Simulation summary

Compound; Space group; Case; Functional; Remark; Result
wurtzite-structure Al0.67Sc0.33N containing 2.08 at.% magnesium and 2.08 at.% hafnium relative to total cations; -; fully relaxed, single Al30Sc16HfMgN48 SQS; r2SCAN+rVV10; this method missed its lab check; kt² 22.5 %
elementary step SiCl3F* + * → SiCl2F* + Cl* on tetragonal MoSi2(112) with Si termination; -; -; rev-vdW-DF2; not checked against measurements; reaction energy at infinite separation of the adsorbed species -1.34 eV
the aqueous oxidation of the Si-Si bond of Si(OH)F2-SiH3 (a cluster model of silicon) by H2O2; -; 3 further explicit waters, etchant at 1 mol/L, multistep oxidation; r2SCAN-D4/SMD//B3LYP-D4; "this method missed its lab check; in ωB97M-V/SMD it lies below a neighboring minimum, so is no barrier from that side"; ΔG at 25 °C from the separated reactants to the first transition state (Si–O bond formation with hydrogen transfer) 30.2 kJ/mol
CH3CH2CHCH2 adsorbed on Rh(211); -; -; detailed balance with unit sticking on rev-vdW-DF2; this method missed its lab check on binding energies; "base-10 logarithm of the desorption rate constant in s⁻¹ at 200 °C -1.2; base-10 logarithm of the desorption rate constant in s⁻¹ at 300 °C 2.0; base-10 logarithm of the desorption rate constant in s⁻¹ at 400 °C 4.3"
amorphous In-Ga-Zn oxide (In:Ga:Zn = 2:1:1); -; O atom (bonded to 3 In and 1 Zn at 1.97 to 2.37 Å), defect-free, quenched sample 3; HSE06 on r2SCAN geometries; "such values missed their lab check; a learned potential made the glass"; ¹⁷O NMR quadrupolar coupling parameter C_Q 2.60 MHz
amorphous HfO2 with 6.7×10¹⁴ OH/cm²; -; B2H6 adsorbed, 1.19 nm² of surface per supercell; ωB97M-V//r2SCAN+rVV10; "not checked against measurements; one patch of a glass that a learned potential made"; molecular ΔE_ads (negative for binding) -0.63 eV
methylated amorphous SiO2 as a model for SiOCH, with 2.8 Si–CH3 nm⁻² and 1.4 OH nm⁻²; -; "reaction O-H* + RuCpEt(CO)2 → O-Ru(C5H5)(CO)2* + C2H6 (RuCpEt(CO)2 = dicarbonyl(cyclopentadienyl)(ethyl)ruthenium) at a full inhibitor layer of (dimethylamino)trimethylsilane (bound by SiMe3(NMe2) + H* → SiC3H9* + C2H7N; 0.7 per nm²), 1.45 nm² surface unit cell, gas-phase pressure of 10 Pa"; transition-state theory on optB88-vdW//r2SCAN+rVV10; "not checked against measurements; a higher saddle may lie on the way; an unconfirmed saddle; one patch of a glass that a learned potential made; the slab may have a lower form; with estimated vibrations"; "log10 of the net turnover frequency in s⁻¹ at 150 °C, neglecting competing reactions -24.3; log10 of the net turnover frequency in s⁻¹ at 250 °C, neglecting competing reactions -19.9; log10 of the net turnover frequency in s⁻¹ at 350 °C, neglecting competing reactions -16.9"
polar orthorhombic (Pca21) ZrO2 with La on 6.25% of the cation sites, Y on 6.25% of the cation sites and compensating vacancies on 3.12% of the O sites; -; stress-free, one quasi-random Zr28La2Y2O62 cell; r2SCAN+rVV10; "not checked against measurements; the polar phase is strongly distorted"; "cell parameter a 5.266 Å; b 5.129 Å; unit-cell parameter c 5.163 Å"
the aqueous reaction H2O2 + SiH(SiH3)3 → Si(OOH)(SiH3)3 + H2; -; undissociated molecules at 1 mol/L in pure water, no explicit solvent; LC-ωPBE-D3(BJ)/SMD//B3LYP-D4; checked against only a few measurements; Δ_rG(25 °C) -13.4 kJ/mol
InGaZnO4 with an amorphous structure; -; "O atom (bonded to 1 Ga and 2 Zn; to 1 In, 1 Ga and 2 Zn without the defect; 3.81 Å from the defect) at interstitial H (charge -1; as a hydroxyl; nearest metals Ga at 2.3 Å, In at 2.8 Å, In at 2.9 Å, In at 3.2 Å and In at 3.3 Å)"; LAK on r2SCAN geometries; "such values missed their lab check; a learned potential made the glass; it may ionize in a larger cell; metals trap two of the electrons, and in HSE06 such forms are almost never as stable as charge +1; the sign means little, as η is near 1"; ¹⁷O NMR quadrupolar coupling parameter C_Q 2.91 MHz
gas-phase reaction e + Mo(O2CH)3 → Mo(O2CH)2 + O2CH⁺ + 2e with rearrangement of the cation; -; -; PBE0-D3(BJ)//ωB97X-D3(BJ); not checked against measurements; 0 K thermochemical threshold energy 11.60 eV
the aqueous cleavage of the Si-C bond of Si(OSiH3)2(OH)-CH3 (a cluster model of a low-k organosilicate) by acid hydrolysis with H3O⁺; -; 3 further explicit waters, etchant at 1 mol/L, dissociative path; ωB97M-V/C-PCM//B3LYP-D4; "this method missed its lab check; probably too high, as the hydronium must stay beside the bond"; "activation free energy at 25 °C (largest rise from the reactants or any earlier minimum) 193.2 kJ/mol; common logarithm of the transition-state theory (TST) rate per bond per second in 1 molar etchant at 25 °C -21.1"
gaseous SiClBr2I⁺; -; doublet, cation of: dibromochloroiodosilane; ωB97X-D3(BJ); -; "net Hirshfeld charge on the Si atom 0.32 e; net Hirshfeld charge on the Cl atom 0.03 e; least positive bromine partial atomic charge (Hirshfeld) 0.09 e; max. Hirshfeld charge on one Br atom 0.15 e; net Hirshfeld charge on the I atom 0.41 e; unpaired spin population on silicon from Hirshfeld analysis 0.01"
non-crystalline In–Ga–Zn oxide with [In]:[Ga]:[Zn] = 1:1:4; -; "Ga atom (bonded to 4 O; 3.83 Å from the defect) at an O vacancy holding one H (charge -1; as H on metal; the missing O was bonded to 4 Zn; nearest metals Zn at 1.5 Å, Zn at 1.7 Å, In at 2.1 Å, Zn at 2.7 Å and Zn at 3.3 Å)"; r2SCAN meta-GGA; "such values missed their lab check; a learned potential made the glass; it may ionize in a larger cell; metals trap two of the electrons, and in HSE06 such forms are almost never as stable as charge +1"; "⁷¹Ga quadrupole coupling constant (C_Q) -14.3 MHz; asymmetry parameter of the nuclear quadrupole interaction 0.77"
amorphous Ga-Zn mixed oxide with a molar Ga-to-Zn ratio of 1:2; -; "Zn atom (neighbours O at 1.85, 1.87 and 2.05 Å; H at 1.81 Å; nearest metal Zn at 2.91 Å; 1.81 Å from the defect) at interstitial H (charge 0; as H on metal; nearest metals Zn at 1.8 Å, Zn at 1.8 Å, Zn at 2.0 Å, Zn at 2.6 Å and Ga at 2.8 Å)"; LAK on r2SCAN geometries; "a learned potential made the glass; the structure isn't a minimum in HSE06; the isotropic part lacks core polarization; this form is never the stable one in HSE06"; "zinc-67 isotropic hyperfine constant -29.2 MHz; ⁶⁷Zn hyperfine principal value (smallest in magnitude) -18.5 MHz; principal ⁶⁷Zn hyperfine coupling constant of intermediate magnitude -28.0 MHz; largest-magnitude principal component of the zinc-67 hyperfine interaction -41.0 MHz"
intermetallic NiHg4; Im-3m; at the r2SCAN equilibrium geometry; r2SCAN meta-GGA; -; ⟨v_F⟩ 7.00 ×10⁵ m/s